First-principles data

gaseous GeF4(PMe3), name: tetrafluoro(trimethylphosphine)germanium / ωB97X-D3(BJ) / shortest centre–ligand Ge–F bond distance: 1.731 Å / longest Ge–F distance from the central atom to a ligand: 1.757 Å / Ge–P distance: 2.395 Å / smallest angle between two Ge–F bonds at the same Ge atom: 95 deg / ∠(F–Ge–F)_max: 119 deg / smallest fluorine–germanium–phosphorus angle: 85 deg
gaseous GeF2(NH2)⁻, singlet, anion of: amidodifluorogermanium / ωB97X-D3(BJ) / shortest centre–ligand Ge–F bond distance: 1.830 Å / longest Ge–F distance from the central atom to a ligand: 1.850 Å / Ge–N distance: 1.916 Å / angle F-Ge-F: 94 deg / smallest fluorine–germanium–nitrogen angle: 93 deg / widest F–Ge–N angle: 98 deg
gaseous GeF4(NHMe2)⁻, doublet, in loosely held pieces, anion of: (dimethylamine)tetrafluorogermanium / ωB97X-D3(BJ) / smallest Ge–F separation: 1.772 Å / Ge–N distance: 3.927 Å
gaseous GeF4⁺, doublet, cation of: germanium tetrafluoride / ωB97X-D3(BJ) / shortest centre–ligand Ge–F bond distance: 1.654 Å / longest Ge–F distance from the central atom to a ligand: 1.784 Å / smallest angle between two Ge–F bonds at the same Ge atom: 69 deg / ∠(F–Ge–F)_max: 122 deg
gaseous GeF4⁻, doublet, anion of: germanium tetrafluoride / ωB97X-D3(BJ) / shortest centre–ligand Ge–F bond distance: 1.771 Å / longest Ge–F distance from the central atom to a ligand: 1.844 Å / smallest angle between two Ge–F bonds at the same Ge atom: 95 deg / ∠(F–Ge–F)_max: 165 deg
gaseous GeF4(NCMe), name: (acetonitrile)tetrafluorogermanium / ωB97X-D3(BJ) / shortest centre–ligand Ge–F bond distance: 1.712 Å / longest Ge–F distance from the central atom to a ligand: 1.721 Å / Ge–N distance: 2.285 Å / smallest angle between two Ge–F bonds at the same Ge atom: 100 deg / ∠(F–Ge–F)_max: 117 deg / smallest fluorine–germanium–nitrogen angle: 80 deg